We ran r²SCAN+rVV10 on a C atom (in C3H10HfNO2; bonded to 3 H and C) of the adsorbed product of the step O-Hf(NEtMe)2(OH)* + H2O → O-Hf(NEtMe)(OH)2* + HNEtMe (earlier: Hf(NEtMe)4 binds at O-H and loses NEtMe as HNEtMe, then H2O replaces the grafted group's NEtMe with OH, releasing HNEtMe) on α-cristobalite SiO2(101) with 4.9 single silanols per nm² (coverage 0.61 per nm²) (remark: the product may have lower forms) and found that its C–H bond length is 1.09 Å, its bonded C–C distance is 1.53 Å and its z − z(top heavy atom of the adsorbate-free surface) is 3.5 Å.

When a C atom (bonded to 3 H and Si; one of 4 alike) of intact adsorbed SiMe4 on clean RuAl(110) slab (adsorbate coverage of 1.00 per nm²) is calculated with r²SCAN+rVV10, the C–H bond length is 1.09 Å, the C–Si bond length is 1.87 Å and the z − z(top heavy atom of the adsorbate-free surface) is 5.7 Å.

When a C atom (in CHO2; bonded to H and 2 O) of reacted HCOOH (split into CHO2 (on Hf) and H (on O)) on hydroxylated monoclinic HfO2(-111), with 2.3 terminal OH, 2.3 bridging OH and 2.3 H2O per nm² (coverage 0.76 per nm²) is calculated with r²SCAN+rVV10 (remark: other products may be lower), the C–H bond length is 1.10 Å, the shortest C-O bond distance is 1.25 Å, the length of the longest carbon–oxygen bond is 1.26 Å and the z − z(top heavy atom of the adsorbate-free surface) is 1.2 Å.

When a C atom (bonded to 2 H, O and C) of intact adsorbed EtOH on amorphous Al2O3 with 7.2 OH per nm² (coverage 0.90 per nm²) is calculated with r²SCAN+rVV10 (remark: one small patch, and a learned potential made the glass; the surface is metastable, as it has a lower form), the C–H bond length is 1.09 Å, the C–O bond length is 1.45 Å, the bonded C–C distance is 1.51 Å and the z − z(top heavy atom of the adsorbate-free surface) is 1.0 Å.

We ran r²SCAN+rVV10 on a C atom (bonded to H and 2 N) of intact adsorbed 1,2,4-triazole on bare W(110) (coverage 0.88 per nm²) and found that its C–H bond length is 1.08 Å, its shortest C-N bond distance is 1.37 Å, its length of the longest carbon–nitrogen bond is 1.39 Å and its z − z(top heavy atom of the adsorbate-free surface) is 2.2 Å.

When a C atom (in C2H5; bonded to 2 H and C, and to In of the surface) of reacted ZnEt2 (split into C2H5Zn (on O) and C2H5 (on In)) on bare non-crystalline InGaZnO4 (adsorbate coverage of 0.86 per nm²) is calculated with r²SCAN+rVV10 (remark: one small patch, and a learned potential made the glass; other products may be lower), the C–H bond length is 1.09 Å, the bonded C–C distance is 1.53 Å, the interatomic distance of the C-In bond (adsorbate to substrate) is 2.16 Å and the z − z(top heavy atom of the adsorbate-free surface) is 1.0 Å.

When a C atom (in C2H6Ga; bonded to 3 H and Ga; one of 2 alike) of the adsorbed product of the step GaMe3 → GaMe2* + Me* on bare Ru(0001) (coverage 0.99 per nm²) is calculated with r²SCAN+rVV10 (remark: the product may have lower forms), the C–H bond length is 1.09 Å, the C–Ga bond length is 1.98 Å and the z − z(top heavy atom of the adsorbate-free surface) is 3.4 Å.

We ran r²SCAN+rVV10 on a C atom (in CH3; bonded to 3 H, and to Si of the surface) of reacted AlHMe2 (split into CH4Al (on Si) and CH3 (on Si)) on bare Si(100) p(2×2) surface with tilted dimers (adsorbate coverage of 0.85 per nm²) (remark: other products may be lower) and found that its C–H bond length is 1.09 Å, its interatomic distance of the C-Si bond (adsorbate to substrate) is 1.89 Å and its z − z(top heavy atom of the adsorbate-free surface) is 1.4 Å.